DFT results

vapor-phase H2 addition to MoOF4 producing MoH(OH)F4 | r²SCAN-D4//ωB97X-D3(BJ) (remark: not checked against measurements) | enthalpy of activation at 298 K (singlet pathway, from separated reactants) 208.9 kJ/mol
gas-phase reaction Be(OEt)2 → BeH(OEt) + MeCHO | PBE0-D3(BJ) (remark: not checked against measurements; the saddle lies below the separated products) | ΔH‡_298K for a single step 183.6 kJ/mol | entropy change from reactants to transition state at 298 K and 1 bar, one step -8 J/(mol K)
gas-phase reaction MoCl5 + cyclo[NHSiH2NHSiH2] → Mo(NHSiH2NHSiH2Cl)Cl4, second reactant: a molecular model of a silazane ring of two Si; surface modeled: silicon nitride | ωB97M-V//ωB97X-D3(BJ) (remark: not checked against measurements; a structure keeps a stray imaginary mode) | ΔH‡(298 K) relative to separated reactants on the doublet surface -54.5 kJ/mol
gas-phase reaction Co(acac)(CO)2 + H2 → CoH(CO)2 + Hacac, acac: acetylacetonato | r²SCAN-D4//PBE0-D3(BJ) (remark: not checked against measurements; the saddle lies below the separated products; a ground state's spin is unsure; oxidative addition wasn't searched) | single-step enthalpy barrier at 298 K from separated reactants 88.2 kJ/mol